First-principles data

When CsVBr3 (P63/mmc) (+3% biaxial strain in the (10-10) plane) is calculated with DFT-PBE (remark: not the ground state), the net magnetic moment μ is 0.60 μ_B/atom.
When tetragonal Zn2Cd3S5 (#139) (in the unit cell of Mg3Zn2S5) is calculated with DFT (LDA), the calculated VBM–CBM gap is 0.00 eV.